At the GGA-PBEsol level, ordered Sn₀.₂₅Si₀.₇₅O₂ in Cmmm shows a calculated density of 5.155 g/cm³, an average nearest-neighbor distance of 1.809 Å, a unit-cell parameter a of 6.040 Å, a b-axis lattice constant of 6.222 Å, a cell length c of 5.673 Å and an average distance from the Sn site to its 6 nearest neighbors of 2.008 Å.

According to GGA-PBE, Ir4GeSi3 in Pm has a calculated density of 12.96 g/cm³, an average nearest-neighbor distance of 2.440 Å, a unit-cell parameter a of 5.588 Å, a b-axis lattice constant of 3.361 Å, a cell length c of 6.314 Å and a conventional unit cell angle β of 90.09 °.